DFT results

formula & functional & remark & d-band centre of top-layer Mo relative to the Fermi level [eV] & d-band centre of top-layer Ru relative to the Fermi level [eV] \\
\hline
Ru(0001) with Mo in a quarter of its top layer & r2SCAN+rVV10 & the added element's arrangement is assumed & -0.35 & -1.50 \\